Computed values

We ran HSE06 on monoclinic Ba2CaPbSe4 in P2/m (remark: doubtful: it includes the strain energy of another functional's geometry) and found that its formation energy is -1.83 eV atom⁻¹. We ran WC on rhombohedral Ca4N2ClI in R-3m (remark: doubtful: it includes the strain energy of another functional's geometry) and found that its formation energy is -1.52 eV atom⁻¹. When VTi3Si2Ge2 in Pmmm is calculated with MACE-MPA-0 (machine-learned potential), the formation energy is -0.39 eV atom⁻¹. When rhombohedral SrSn2As2 in R-3m is calculated with PBEsol+D3(BJ) (remark: doubtful: it includes the strain energy of another functional's geometry), the formation energy is -0.59 eV atom⁻¹.